Calculated properties

monoclinic BiSbCl₂ (space group C2/m, #12) by r2SCAN+rVV10 -> hole effective mass in the heaviest direction 1.50 m0, splitting between the top two valence bands at the VBM 0.14 eV, minimum CB to CB+1 separation ΔE_min around the CBM 0.07 eV, smallest separation ΔE_min to the next band for near-edge hole states 0.04 eV, average effective mass of the heavier carrier 0.57 m0, electron–hole directional contrast 21.9
Sr5Mg6Hg4P10 (space group C2/m) by DFT (r2SCAN) -> hole effective mass in the heaviest direction 0.99 m0, splitting between the top two valence bands at the VBM 0.01 eV, minimum CB to CB+1 separation ΔE_min around the CBM 0.06 eV, smallest separation ΔE_min to the next band for near-edge hole states 0.00 eV, absolute CBM offset between spin channels 0.00 eV, magnitude of the exchange splitting of the valence band edge 0.00 eV
NbSe2Br2 (space group C2/m) by r2SCAN+rVV10 -> hole effective mass in the heaviest direction 5.47 m0, splitting between the top two valence bands at the VBM 1.05 eV, minimum CB to CB+1 separation ΔE_min around the CBM 0.63 eV, smallest separation ΔE_min to the next band for near-edge hole states 0.79 eV, electron effective mass along the lightest in-plane direction 0.46 m0, in-plane electron effective mass anisotropy ratio (max/min) 14.2
cubic Rb₂ZrBr₆ (space group Fm3̄m, #225) by r2SCAN+rVV10 -> hole effective mass in the heaviest direction 1.48 m0, splitting between the top two valence bands at the VBM 0.00 eV, minimum CB to CB+1 separation ΔE_min around the CBM 0.00 eV, smallest separation ΔE_min to the next band for near-edge hole states 0.00 eV, average effective mass of the heavier carrier 1.81 m0, heavier-to-lighter carrier mean effective mass ratio 1.23
orthorhombic NaCuHfSeS₂ (space group Cmcm, #63) by DFT (r2SCAN) (remark: or more) -> hole effective mass in the heaviest direction 50 m0
triclinic Hg₂InSe₃I (space group P1, #1) by r2SCAN+rVV10 -> hole effective mass in the heaviest direction 2.65 m0, splitting between the top two valence bands at the VBM 0.08 eV, minimum CB to CB+1 separation ΔE_min around the CBM 1.05 eV, smallest separation ΔE_min to the next band for near-edge hole states 0.02 eV, absolute CBM offset between spin channels 0.00 eV, magnitude of the exchange splitting of the valence band edge 0.00 eV
triclinic NbSeS₂ (space group P1̄, #2) by r2SCAN+rVV10 -> hole effective mass in the heaviest direction 5.80 m0, splitting between the top two valence bands at the VBM 0.80 eV, minimum CB to CB+1 separation ΔE_min around the CBM 0.06 eV, smallest separation ΔE_min to the next band for near-edge hole states 0.35 eV, absolute CBM offset between spin channels 0.00 eV, magnitude of the exchange splitting of the valence band edge 0.00 eV
trigonal CaBiSbO₆ (space group P312, #149) by DFT (r2SCAN) -> hole effective mass in the heaviest direction 9.61 m0, splitting between the top two valence bands at the VBM 0.41 eV, minimum CB to CB+1 separation ΔE_min around the CBM 3.33 eV, smallest separation ΔE_min to the next band for near-edge hole states 0.12 eV